Compound, Case, Method, Remark, Result
amorphous phase of In-Ga-Zn-O with 5:1:3 cation stoichiometry, "O atom (bonded to 1 In and 3 Zn; 3.32 Å from the defect) at an O vacancy holding one H (charge +1; as H on metal; the missing O was bonded to 2 In and 2 Zn; nearest metals Zn at 1.8 Å, In at 2.2 Å, In at 2.2 Å, Zn at 2.9 Å and Zn at 3.5 Å)", r2SCAN meta-GGA, "not checked against measurements; a learned potential made the glass; without the cell's charged background, about 0.2 eV higher per unit of positive charge; with the core hole its sign may differ", O 1s BE shift (initial state only) vs. mean O BE of the defect-free film 0.00 eV; change in the atom's initial-state O 1s binding energy on introducing the defect 0.03 eV
amorphous phase of In-Ga-Zn-O with 3:1:1 cation stoichiometry, "O atom (bonded to 3 In and 1 Ga; to 2 In and 1 Ga without the defect; 3.15 Å from the defect) at interstitial H (charge -1; as a hydroxyl; nearest metals Zn at 2.3 Å, In at 2.4 Å, In at 2.5 Å, In at 3.0 Å and In at 3.2 Å)", r2SCAN meta-GGA, "not checked against measurements; a learned potential made the glass; it may ionize in a larger cell; metals trap two of the electrons, and in HSE06 such forms are almost never as stable as charge +1; without the cell's charged background, about 0.2 eV higher per unit of positive charge; with the core hole its sign may differ", O 1s BE shift (initial state only) vs. mean O BE of the defect-free film -0.34 eV; change in the atom's initial-state O 1s binding energy on introducing the defect -0.01 eV
a-In-Ga-O (cation ratio In:Ga = 2:1), "O atom (bonded to 2 In and 2 Ga; 3.07 Å from the defect) at interstitial H (charge +1; as a hydroxyl; nearest metals Ga at 2.5 Å, In at 2.7 Å, In at 2.8 Å, Ga at 3.1 Å and In at 3.1 Å)", r2SCAN meta-GGA, "not checked against measurements; a learned potential made the glass; includes a lasting rearrangement of the glass; without the cell's charged background, about 0.2 eV higher per unit of positive charge; with the core hole its sign may differ", O 1s BE shift (initial state only) vs. mean O BE of the defect-free film -0.26 eV; change in the atom's initial-state O 1s binding energy on introducing the defect -0.13 eV
amorphous Ga-Zn oxide (Ga:Zn = 1:5), "O atom (bonded to 4 Zn; 3.62 Å from the defect) at an O vacancy (charge 0; the missing O was bonded to 1 Ga and 3 Zn; nearest metals Zn at 1.5 Å, Zn at 1.6 Å, Zn at 1.6 Å, Ga at 2.6 Å and Zn at 3.2 Å)", r2SCAN meta-GGA, not checked against measurements; a learned potential made the glass; with the core hole its sign may differ, O 1s BE shift (initial state only) vs. mean O BE of the defect-free film -0.45 eV; change in the atom's initial-state O 1s binding energy on introducing the defect -0.21 eV
amorphous In-Zn oxide (In:Zn = 1:5), "O atom (bonded to 4 Zn; 2.71 Å from the defect) at interstitial H (charge +1; as a hydroxyl; nearest metals Zn at 2.2 Å, Zn at 2.3 Å, Zn at 2.5 Å, Zn at 2.8 Å and Zn at 2.9 Å)", r2SCAN meta-GGA, "not checked against measurements; a learned potential made the glass; without the cell's charged background, about 0.2 eV higher per unit of positive charge; with the core hole its sign may differ", O 1s BE shift (initial state only) vs. mean O BE of the defect-free film -0.02 eV; change in the atom's initial-state O 1s binding energy on introducing the defect 0.12 eV
a-In-Zn-O (cation ratio In:Zn = 2:1), "O atom (bonded to 2 In and 1 Zn; 3.71 Å from the defect) at an O vacancy (charge 0; the missing O was bonded to 1 In and 3 Zn; nearest metals Zn at 1.9 Å, In at 2.2 Å, Zn at 2.3 Å, Zn at 2.3 Å and In at 3.3 Å)", r2SCAN meta-GGA, not checked against measurements; a learned potential made the glass; includes a lasting rearrangement of the glass; with the core hole its sign may differ, O 1s BE shift (initial state only) vs. mean O BE of the defect-free film -0.77 eV; change in the atom's initial-state O 1s binding energy on introducing the defect -0.12 eV
amorphous In-Ga-Zn oxide (In:Ga:Zn = 2:3:1), "O atom (bonded to 2 Ga and 1 Zn; 3.74 Å from the defect) at an O vacancy (charge +2; the missing O was bonded to 2 Ga and 1 Zn; nearest metals Zn at 2.2 Å, In at 2.5 Å, Ga at 2.7 Å, Ga at 3.0 Å and Zn at 3.2 Å)", r2SCAN meta-GGA, "not checked against measurements; a learned potential made the glass; without the cell's charged background, about 0.2 eV higher per unit of positive charge; with the core hole its sign may differ", O 1s BE shift (initial state only) vs. mean O BE of the defect-free film 0.10 eV; change in the atom's initial-state O 1s binding energy on introducing the defect -0.01 eV
a-In-Ga-O (cation ratio In:Ga = 1:5), "O atom (bonded to 3 Ga; 2.26 Å from the defect) at interstitial H (charge -1; as H on metal; nearest metals Ga at 1.6 Å, Ga at 1.9 Å, Ga at 2.6 Å, Ga at 2.9 Å and Ga at 3.0 Å)", r2SCAN meta-GGA, "not checked against measurements; a learned potential made the glass; usually not the lowest form at this charge; without the cell's charged background, about 0.2 eV higher per unit of positive charge; with the core hole its sign may differ", O 1s BE shift (initial state only) vs. mean O BE of the defect-free film -0.10 eV; change in the atom's initial-state O 1s binding energy on introducing the defect -0.18 eV
amorphous phase of In-Ga-Zn-O with 2:1:1 cation stoichiometry, "O atom (bonded to 4 In; 3.39 Å from the defect) at an O vacancy holding one H (charge +1; as H on metal; the missing O was bonded to 1 In, 2 Ga and 1 Zn; nearest metals Ga at 1.8 Å, Zn at 1.8 Å, In at 2.2 Å, Ga at 2.9 Å and In at 3.7 Å)", r2SCAN meta-GGA, "not checked against measurements; a learned potential made the glass; without the cell's charged background, about 0.2 eV higher per unit of positive charge; with the core hole its sign may differ", O 1s BE shift (initial state only) vs. mean O BE of the defect-free film 0.10 eV; change in the atom's initial-state O 1s binding energy on introducing the defect 0.12 eV
a-In-Ga-O (cation ratio In:Ga = 1:2), "O atom (bonded to 2 In and 1 Ga; 2.67 Å from the defect) at interstitial H (charge -1; as a hydroxyl; nearest metals Ga at 2.5 Å, In at 2.6 Å, Ga at 2.8 Å, In at 2.9 Å and Ga at 2.9 Å)", r2SCAN meta-GGA, "not checked against measurements; a learned potential made the glass; metals trap two of the electrons, and in HSE06 such forms are almost never as stable as charge +1; includes a lasting rearrangement of the glass; without the cell's charged background, about 0.2 eV higher per unit of positive charge; with the core hole its sign may differ", O 1s BE shift (initial state only) vs. mean O BE of the defect-free film 0.10 eV; change in the atom's initial-state O 1s binding energy on introducing the defect 0.68 eV
low-density amorphous InGaZnO4 (5.24 g/cm³), "O atom (bonded to 1 In and 2 Ga; 3.00 Å from the defect) at an O vacancy with one H 2.1 Å away (charge -1; as H on metal; the missing O was bonded to 2 Ga and 1 Zn; the metals nearest to the vacant site are Ga at 1.4 Å, Ga at 1.4 Å, Zn at 1.9 Å, Ga at 3.8 Å and In at 3.8 Å)", r2SCAN meta-GGA, "not checked against measurements; a learned potential made the glass; metals trap two of the electrons, and in HSE06 such forms are almost never as stable as charge +1; without the cell's charged background, about 0.2 eV higher per unit of positive charge; with the core hole its sign may differ", O 1s BE shift (initial state only) vs. mean O BE of the defect-free film 0.17 eV; change in the atom's initial-state O 1s binding energy on introducing the defect 0.05 eV
a-In-Ga-O (cation ratio In:Ga = 3:1), "O atom (bonded to 3 In and 1 Ga; 3.30 Å from the defect) at an O vacancy holding two H (charge +2; as one H on metal and a hydroxyl; the missing O was bonded to 3 In and 1 Ga; nearest metals In at 2.1 Å, Ga at 2.2 Å, In at 2.2 Å, In at 2.5 Å and In at 3.4 Å)", r2SCAN meta-GGA, "not checked against measurements; a learned potential made the glass; without the cell's charged background, about 0.2 eV higher per unit of positive charge; with the core hole its sign may differ", O 1s BE shift (initial state only) vs. mean O BE of the defect-free film 0.07 eV; change in the atom's initial-state O 1s binding energy on introducing the defect 0.28 eV
amorphous phase of In-Ga-Zn-O with 3:2:1 cation stoichiometry, "O atom (bonded to 1 In and 2 Ga; 3.08 Å from the defect) at an O vacancy (charge +2; the missing O was bonded to 4 In; nearest metals In at 2.3 Å, In at 2.5 Å, In at 2.6 Å, In at 2.9 Å and In at 3.2 Å)", r2SCAN meta-GGA, "not checked against measurements; a learned potential made the glass; without the cell's charged background, about 0.2 eV higher per unit of positive charge; with the core hole its sign may differ", O 1s BE shift (initial state only) vs. mean O BE of the defect-free film 0.41 eV; change in the atom's initial-state O 1s binding energy on introducing the defect 0.38 eV
amorphous phase of In-Ga-Zn-O with 1:3:6 cation stoichiometry, "O atom (neighbours Ga at 1.89 Å (which has 4 O), Zn at 1.93 Å (4 O), In at 2.07 Å (6 O)), no defects, quench #5", r2SCAN meta-GGA, not checked against measurements; a learned potential made the glass, O 1s BE shift (initial state only) vs. mean O BE of the defect-free film 0.11 eV
amorphous In-Zn oxide (In:Zn = 1:3), "O atom (neighbours Zn at 1.93 Å (which has 4 O), Zn at 2.01 Å (5 O), In at 2.11 Å (6 O), Zn at 2.23 Å (4 O); 3.99 Å from the defect) at interstitial H (charge -1; as H on metal; nearest metals Zn at 1.5 Å, Zn at 1.8 Å, Zn at 2.1 Å, Zn at 2.7 Å and Zn at 3.1 Å)", r2SCAN meta-GGA, "not checked against measurements; a learned potential made the glass; usually not the lowest form at this charge; without the cell's charged background, about 0.2 eV higher per unit of positive charge; with the core hole its sign may differ", O 1s BE shift (initial state only) vs. mean O BE of the defect-free film -0.21 eV; change in the atom's initial-state O 1s binding energy on introducing the defect -0.71 eV
amorphous phase of In-Ga-Zn-O with 10:1:1 cation stoichiometry, "O atom (bonded to 3 In; 3.05 Å from the defect) at an O vacancy (charge 0; the missing O was bonded to 3 In and 1 Ga; nearest metals Ga at 1.7 Å, In at 1.9 Å, In at 2.4 Å, In at 2.9 Å and In at 3.5 Å)", r2SCAN meta-GGA, not checked against measurements; a learned potential made the glass; with the core hole its sign may differ, O 1s BE shift (initial state only) vs. mean O BE of the defect-free film 0.15 eV; change in the atom's initial-state O 1s binding energy on introducing the defect 0.07 eV
amorphous phase of In-Ga-Zn-O with 2:1:3 cation stoichiometry, "O atom (bonded to 1 In, 1 Ga and 2 Zn; 3.08 Å from the defect) at an O vacancy holding one H (charge -1; as H on metal; the missing O was bonded to 2 In and 1 Ga; nearest metals Ga at 2.0 Å, In at 2.4 Å, In at 2.4 Å, Zn at 3.1 Å and Ga at 3.1 Å)", r2SCAN meta-GGA, "not checked against measurements; a learned potential made the glass; it may ionize in a larger cell; metals trap two of the electrons, and in HSE06 such forms are almost never as stable as charge +1; includes a lasting rearrangement of the glass; without the cell's charged background, about 0.2 eV higher per unit of positive charge; with the core hole its sign may differ", O 1s BE shift (initial state only) vs. mean O BE of the defect-free film 0.27 eV; change in the atom's initial-state O 1s binding energy on introducing the defect 0.20 eV
amorphous phase of In-Ga-Zn-O with 1:4:1 cation stoichiometry, "O atom (bonded to 3 Ga; 3.21 Å from the defect) at interstitial H (charge +1; as a hydroxyl; nearest metals Zn at 2.4 Å, Ga at 2.6 Å, In at 2.7 Å, Ga at 2.9 Å and Ga at 3.3 Å)", r2SCAN meta-GGA, "not checked against measurements; a learned potential made the glass; without the cell's charged background, about 0.2 eV higher per unit of positive charge; with the core hole its sign may differ", O 1s BE shift (initial state only) vs. mean O BE of the defect-free film -0.08 eV; change in the atom's initial-state O 1s binding energy on introducing the defect -0.06 eV
a-Ga-Zn-O (cation ratio Ga:Zn = 5:1), "O atom (bonded to 2 Ga and 1 Zn; 3.38 Å from the defect) at an O vacancy (charge +2; the missing O was bonded to 2 Ga and 1 Zn; nearest metals Ga at 1.6 Å, Ga at 2.4 Å, Zn at 2.8 Å, Ga at 3.4 Å and Ga at 3.6 Å)", r2SCAN meta-GGA, "not checked against measurements; a learned potential made the glass; without the cell's charged background, about 0.2 eV higher per unit of positive charge; with the core hole its sign may differ", O 1s BE shift (initial state only) vs. mean O BE of the defect-free film 0.09 eV; change in the atom's initial-state O 1s binding energy on introducing the defect -0.16 eV
amorphous phase of In-Ga-Zn-O with 2:1:2 cation stoichiometry, "O atom (bonded to 2 In and 1 Zn; 2.63 Å from the defect) at an O vacancy holding one H (charge +1; as H on metal; the missing O was bonded to 3 In and 1 Zn; nearest metals In at 1.8 Å, Zn at 2.0 Å, In at 2.2 Å, Ga at 3.5 Å and Zn at 3.7 Å)", r2SCAN meta-GGA, "not checked against measurements; a learned potential made the glass; includes a lasting rearrangement of the glass; without the cell's charged background, about 0.2 eV higher per unit of positive charge; with the core hole its sign may differ", O 1s BE shift (initial state only) vs. mean O BE of the defect-free film -0.25 eV; change in the atom's initial-state O 1s binding energy on introducing the defect -0.09 eV
amorphous In-Ga-Zn oxide (In:Ga:Zn = 4:1:1), "O atom (bonded to 2 In and 1 Ga; 2.97 Å from the defect) at an O vacancy (charge 0; the missing O was bonded to 3 In and 1 Zn; nearest metals In at 1.9 Å, In at 2.2 Å, Zn at 2.5 Å, In at 2.6 Å and Ga at 3.2 Å)", r2SCAN meta-GGA, not checked against measurements; a learned potential made the glass; with the core hole its sign may differ, O 1s BE shift (initial state only) vs. mean O BE of the defect-free film -0.53 eV; change in the atom's initial-state O 1s binding energy on introducing the defect 0.03 eV
a-Ga-Zn-O (cation ratio Ga:Zn = 1:1), "O atom (neighbours Ga at 1.86 Å (which has 4 O), Ga at 1.86 Å (5 O), Zn at 2.21 Å (4 O), Zn at 2.27 Å (5 O); 2.61 Å from the defect) at an O vacancy (charge +2; the missing O was bonded to 2 Ga and 1 Zn; nearest metals Zn at 1.5 Å, Ga at 2.1 Å, Ga at 2.9 Å, Zn at 3.1 Å and Ga at 3.3 Å)", r2SCAN meta-GGA, "not checked against measurements; a learned potential made the glass; includes a lasting rearrangement of the glass; without the cell's charged background, about 0.2 eV higher per unit of positive charge; with the core hole its sign may differ", O 1s BE shift (initial state only) vs. mean O BE of the defect-free film 0.24 eV; change in the atom's initial-state O 1s binding energy on introducing the defect 0.56 eV
a-In-Zn-O (cation ratio In:Zn = 1:1), "O atom (bonded to 2 In and 2 Zn; 2.69 Å from the defect) at an O vacancy (charge 0; the missing O was bonded to 2 In and 2 Zn; nearest metals In at 1.4 Å, Zn at 1.7 Å, In at 2.6 Å, Zn at 2.7 Å and Zn at 3.0 Å)", r2SCAN meta-GGA, not checked against measurements; a learned potential made the glass; it may ionize in a larger cell; with the core hole its sign may differ, O 1s BE shift (initial state only) vs. mean O BE of the defect-free film 0.47 eV; change in the atom's initial-state O 1s binding energy on introducing the defect 0.16 eV
a-Ga-Zn-O (cation ratio Ga:Zn = 2:1), "O atom (bonded to 3 Ga; 2.46 Å from the defect) at interstitial H (charge -1; as H on metal; nearest metals Ga at 1.5 Å, Ga at 2.6 Å, Ga at 2.8 Å, Ga at 3.1 Å and Zn at 3.1 Å)", r2SCAN meta-GGA, "not checked against measurements; a learned potential made the glass; usually not the lowest form at this charge; includes a lasting rearrangement of the glass; without the cell's charged background, about 0.2 eV higher per unit of positive charge; with the core hole its sign may differ", O 1s BE shift (initial state only) vs. mean O BE of the defect-free film -0.16 eV; change in the atom's initial-state O 1s binding energy on introducing the defect 0.17 eV
non-crystalline In2O3, "O atom (bonded to 4 In; 2.55 Å from the defect) at interstitial H (charge +1; as a hydroxyl; nearest metals In at 2.4 Å, In at 2.6 Å, In at 2.7 Å, In at 2.9 Å and In at 3.0 Å)", r2SCAN meta-GGA, "not checked against measurements; a learned potential made the glass; without the cell's charged background, about 0.2 eV higher per unit of positive charge; with the core hole its sign may differ", O 1s BE shift (initial state only) vs. mean O BE of the defect-free film 0.56 eV; change in the atom's initial-state O 1s binding energy on introducing the defect 0.08 eV
a-In-Zn-O (cation ratio In:Zn = 5:1), "O atom (bonded to 4 In; 3.09 Å from the defect) at an O vacancy holding two H (charge +2; as one H on metal and a hydroxyl; the missing O was bonded to 3 In; nearest metals In at 2.0 Å, In at 2.3 Å, In at 2.7 Å, Zn at 2.8 Å and In at 3.5 Å)", r2SCAN meta-GGA, "not checked against measurements; a learned potential made the glass; without the cell's charged background, about 0.2 eV higher per unit of positive charge; with the core hole its sign may differ", O 1s BE shift (initial state only) vs. mean O BE of the defect-free film 0.79 eV; change in the atom's initial-state O 1s binding energy on introducing the defect 0.32 eV
a-Ga-Zn-O (cation ratio Ga:Zn = 1:2), "O atom (bonded to 1 Ga and 2 Zn; 3.93 Å from the defect) at interstitial H (charge -1; as H on metal; nearest metals Ga at 1.5 Å, Ga at 2.6 Å, Zn at 2.9 Å, Zn at 3.0 Å and Ga at 3.1 Å)", r2SCAN meta-GGA, "not checked against measurements; a learned potential made the glass; usually not the lowest form at this charge; includes a lasting rearrangement of the glass; without the cell's charged background, about 0.2 eV higher per unit of positive charge; with the core hole its sign may differ", O 1s BE shift (initial state only) vs. mean O BE of the defect-free film -0.66 eV; change in the atom's initial-state O 1s binding energy on introducing the defect 0.30 eV
a-In-Ga-O (cation ratio In:Ga = 1:1), "O atom (bonded to 2 In and 2 Ga; 3.55 Å from the defect) at interstitial H (charge +1; as a hydroxyl; nearest metals In at 2.7 Å, In at 2.7 Å, In at 2.8 Å, Ga at 3.0 Å and Ga at 3.4 Å)", r2SCAN meta-GGA, "not checked against measurements; a learned potential made the glass; without the cell's charged background, about 0.2 eV higher per unit of positive charge; with the core hole its sign may differ", O 1s BE shift (initial state only) vs. mean O BE of the defect-free film 0.32 eV; change in the atom's initial-state O 1s binding energy on introducing the defect 0.13 eV
amorphous phase of In-Ga-Zn-O with 5:1:6 cation stoichiometry, "O atom (of a hydroxyl; neighbours In at 2.24 Å (which has 6 O), In at 2.28 Å (6 O), In at 2.34 Å (6 O); H at 0.996 Å; 1.0 Å from the defect) at interstitial H (charge +1; as a hydroxyl; nearest metals Zn at 2.4 Å, In at 2.5 Å, In at 2.6 Å, In at 2.7 Å and In at 3.0 Å)", r2SCAN meta-GGA, "not checked against measurements; a learned potential made the glass; the structure isn't a minimum in HSE06; without the cell's charged background, about 0.2 eV higher per unit of positive charge; with the core hole its sign may differ", O 1s BE shift (initial state only) vs. mean O BE of the defect-free film 0.61 eV; change in the atom's initial-state O 1s binding energy on introducing the defect 1.05 eV
amorphous In-Zn oxide (In:Zn = 1:2), "O atom (bonded to 4 Zn; 3.51 Å from the defect) at an O vacancy with one H 2.5 Å away (charge -1; as H on metal; the missing O was bonded to 1 In and 3 Zn; the metals nearest to the vacant site are In at 1.6 Å, Zn at 1.8 Å, Zn at 1.8 Å, Zn at 2.1 Å and In at 3.4 Å)", r2SCAN meta-GGA, "not checked against measurements; a learned potential made the glass; it may ionize in a larger cell; metals trap two of the electrons, and in HSE06 such forms are almost never as stable as charge +1; without the cell's charged background, about 0.2 eV higher per unit of positive charge; with the core hole its sign may differ", O 1s BE shift (initial state only) vs. mean O BE of the defect-free film -0.21 eV; change in the atom's initial-state O 1s binding energy on introducing the defect 0.05 eV
amorphous phase of In-Ga-Zn-O with 1:2:1 cation stoichiometry, "O atom (bonded to 1 In, 1 Ga and 1 Zn; 3.30 Å from the defect) at an O vacancy (charge +2; the missing O was bonded to 1 In, 1 Ga and 1 Zn; nearest metals Zn at 2.5 Å, In at 2.8 Å, Ga at 2.9 Å, Ga at 3.2 Å and Zn at 3.3 Å)", r2SCAN meta-GGA, "not checked against measurements; a learned potential made the glass; without the cell's charged background, about 0.2 eV higher per unit of positive charge; with the core hole its sign may differ", O 1s BE shift (initial state only) vs. mean O BE of the defect-free film 0.07 eV; change in the atom's initial-state O 1s binding energy on introducing the defect 0.13 eV